Calculated properties

the reaction Si(CH3)2(N(CH3)2)* → Si(CH3)(N(CH3)2)* + CH3* on Mo(110) by RPBE//rev-vdW-DF2 (remark: not checked against measurements) -> ΔE of reaction with adsorbates at infinite separation -0.38 eV
the reaction Rh(CH2CHCH2)2* + H* → Rh(CH2CHCH2)* + CH3CHCH2* on Rh(211) by optB88-vdW//rev-vdW-DF2 (remark: this method puts whole depositions too far uphill) -> ΔE of reaction with adsorbates at infinite separation -0.14 eV
loss of one H atom from adsorbed NH3 to the Ru(0001) surface, leaving NH2* and H* by rev-vdW-DF2 (remark: not checked against measurements) -> ΔE of reaction with adsorbates at infinite separation -0.18 eV
surface step MoCl4* + H* ⟶ MoCl3* + HCl* on tetragonal MoSi2(112) terminated by Si by optB88-vdW//rev-vdW-DF2 (remark: this method puts whole depositions too far uphill) -> ΔE of reaction with adsorbates at infinite separation -0.19 eV
CH3CHCH* → CH3CCH* + H* on the Si-terminated TaSi2(10-12) surface by optB88-vdW//rev-vdW-DF2 (remark: not checked against measurements) -> ΔE of reaction with adsorbates at infinite separation -0.02 eV
otherwise clean Si(111)-2×2 with adatoms, reaction Cl* + H* → HCl(g) (recombinative desorption) at an adatom and the nearest rest atom (Si-Cl and Si-H), 1.54 nm² cell by r²SCAN+rVV10 (remark: not checked against measurements) -> overall reaction energy, products separated 2.68 eV, pre-desorption reaction energy (to adsorbed products) 2.28 eV, desorption energy E_des (gaseous product) 0.40 eV
the reaction CH3CH2OH* + Cl* → CH3CH2O* + HCl* on Cu(111) by optB88-vdW//rev-vdW-DF2 (remark: not checked against measurements) -> ΔE of reaction with adsorbates at infinite separation 1.01 eV
reaction IrO(cod)* → IrO* + cod* on Ir(111), cod: 1,5-cyclooctadiene by r²SCAN+rVV10//rev-vdW-DF2 (remark: this method puts whole depositions too far uphill) -> ΔE of reaction with adsorbates at infinite separation 0.05 eV
a-SiO2 (4.1 OH/nm²), reaction C5H15N2Si* + H* → CH4 + C4H12N2Si* at a full inhibitor layer of tris(dimethylamino)(methyl)silane (bound by SiMe(NMe2)3 + H* → SiC5H15N2* + C2H7N; 1.4 per nm²), cell footprint 1.45 nm² by optB88-vdW//r²SCAN+rVV10 (remark: r2SCAN+rVV10 missed its lab check on layers' densities and losses; one patch of a glass that a learned potential made; the slab has a lower form) -> energy of reaction to the adsorbed products -0.33 eV, reaction energy after desorption of the gaseous product -0.09 eV, desorption energy E_des of the gas-phase product 0.24 eV
the reaction SiCl2CH2CHCH2* → CH2CHCH2* + SiCl2* on Si-terminated IrSi(011) (axes b < a < c) by optB88-vdW//rev-vdW-DF2 (remark: not checked against measurements) -> ΔE of reaction with adsorbates at infinite separation -0.22 eV
bare TiN(100), reaction [C5H7O2]* + Mo(PhEt)2 → [C5H7O2]Mo(PhEt)* + PhEt (Mo(PhEt)2 = bis(ethylbenzene)molybdenum) at a full inhibitor layer of acetylacetone (enol) (bound by Hacac → C5H7O2* + ½ H2; 3.4 per nm²), less one molecule per cell,, 1.78 nm² cell by optB88-vdW//r²SCAN+rVV10 (remark: not checked against measurements) -> reaction energy from the separated reactants to the adsorbed products -0.06 eV, reaction energy including product desorption, relative to the separated reactants 0.53 eV
surface reaction CH2CHCC_ads → CHCHCC_ads + H_ads on CoAl(110), Al/Co termination by RPBE//rev-vdW-DF2 (remark: not checked against measurements) -> ΔE of reaction with adsorbates at infinite separation -0.38 eV
the reaction SiFI* → SiF* + I* on Si-terminated CoSi2(111) by optB88-vdW//rev-vdW-DF2 (remark: not checked against measurements) -> ΔE of reaction with adsorbates at infinite separation -0.18 eV
the reaction Ir(acac)3* → Ir(CH3C(O)CHC(CH2)O)(acac)2* + H* on Al/Ir-terminated IrAl(110), acac: acetylacetonate by RPBE//rev-vdW-DF2 (remark: this method puts whole depositions too far uphill) -> ΔE of reaction with adsorbates at infinite separation 0.27 eV
the reaction SiHCH3* → SiCH3* + H* on Ni(111) by r²SCAN+rVV10//rev-vdW-DF2 (remark: not checked against measurements) -> ΔE of reaction with adsorbates at infinite separation -0.29 eV
the reaction CH3CC* → CH2CC* + H* on Al/Rh-terminated RhAl(110) by r²SCAN+rVV10//rev-vdW-DF2 (remark: not checked against measurements) -> ΔE of reaction with adsorbates at infinite separation 0.40 eV